DFT results

AlF₃ in amorphous form, ligand transfer F* + Sn(acac)2 → acac* + SnF(acac), which hands acac to a top Al atom (originally bonded to 5 F), 1.39 nm² slab cell
functional: HSE06-D3(BJ)//r2SCAN+rVV10
remark: not checked against measurements; one site of one small amorphous model
ΔE_min of the bound states found relative to the separated reactants: -3.10 eV
reaction energy from the most strongly bound state found to the separated products: 2.38 eV

HfF4(100), ligand transfer F* + SiCl3(CH3) → Cl* + SiFCl2(CH3), which hands Cl to a top Hf atom (originally bonded to 6 F), 1.52 nm² cell
functional: RPBE//r2SCAN+rVV10
remark: not checked against measurements
ΔE_min of the bound states found relative to the separated reactants: 0.20 eV
reaction energy from the most strongly bound state found to the separated products: -0.29 eV

LaF₃ surface with (0001) orientation, ligand transfer F* + HCl → Cl* + HF, which hands Cl to a top La atom (originally bonded to 9 F), 1.33 nm² slab cell
functional: RPBE//r2SCAN+rVV10
remark: not checked against measurements
ΔE_min of the bound states found relative to the separated reactants: -0.29 eV
reaction energy from the most strongly bound state found to the separated products: 0.35 eV

InF₃ surface with (011̄2) orientation, ligand transfer F* + AlCl(CH3)2 → Cl* + AlF(CH3)2, which hands Cl to a top In atom (originally bonded to 6 F; already with 1 Cl in place of as many F), 1.17 nm² slab cell
functional: ωB97M-V//r2SCAN+rVV10
remark: not checked against measurements
ΔE_min of the bound states found relative to the separated reactants: -2.60 eV